Simulation summary

formula & symmetry & case & method & remark & result \\
\hline
Mg$_3$FeO$_4$ & No. 65 & - & N12-SX & not the ground state & hole mass (harmonic mean over directions) 5.256 m_e; largest spin moment on one atom 3.580 μB \\
Ra$_2$SH$_2$ & No. 139 & - & DFT-PBEsol & - & hole mass (harmonic mean over directions) 0.575 m_e; shear modulus (Hill average) 16.50 GPa; Young's modulus (Hill average) 43.24 GPa; elastic constant C11 75.72 GPa; elastic constant C12 14.16 GPa \\
Al$_4$BSb$_5$ & No. 119 & - & DFT-r2SCAN & - & hole mass (harmonic mean over directions) 0.185 m_e \\
Na$_3$Ba$_3$Sb$_2$Bi & No. 189 & at 3 GPa & GLLB-SC & - & hole mass (harmonic mean over directions) 0.273 m_e \\
Na$_2$InBiCl$_6$ & No. 146 & - & DFT-PBEsol & - & hole mass (harmonic mean over directions) 1.177 m_e \\
C$_6$H$_{14}$Te$_5$ & No. 5 & at 3 GPa & rVV10 & - & hole mass (harmonic mean over directions) 1.107 m_e \\
MgMoN2 & P63/mmc & - & DFT (LDA) & - & hole mass (harmonic mean over directions) 0.396 m_e \\
Cd$_5$BeS$_3$Te$_3$ & No. 8 & -1.2% biaxial strain in the (001) plane & DFT-PBEsol & - & hole mass (harmonic mean over directions) 0.259 m_e; energy relative to the unstrained cell 1.818 meV/atom; mean in-plane stress, positive in tension -0.843 GPa \\
LiNbRuPb & F-43m & - & DFT-r2SCAN & - & hole mass (harmonic mean over directions) 0.606 m_e; shear modulus (Hill average) 54.47 GPa; Young's modulus (Hill average) 145.9 GPa; elastic constant C11 207.8 GPa; elastic constant C12 123.8 GPa \\
C$_4$H$_8$N$_2$S$_2$ & No. 15 & at 6 GPa & r2SCAN+D3(BJ) & - & hole mass (harmonic mean over directions) 2.214 m_e \\
AgAlGeSe$_4$ & No. 82 & - & HSEsol & doubtful & hole mass (harmonic mean over directions) 1.183 m_e \\
GeFBr & No. 11 & on the lattice of SnFBr & r2SCAN+rVV10 & - & hole mass (harmonic mean over directions) 1.378 m_e \\